Computed values

Compound; Case; Theory; Remark; +2/+1 CTL referenced to the VBM of amorphous ZrO2 [eV]
oxygen vacancy near the a-ZrO2/a-Al2O3 interface; 4.2 Å into the amorphous ZrO2 from interface 1, at a site bonded to 3 Zr; TASK; "one site in one model; a nearby site is lower; a lower state of another sort isn't counted; a lower structure may be missing; the same calculation in HSE06 missed its lab check"; 3.57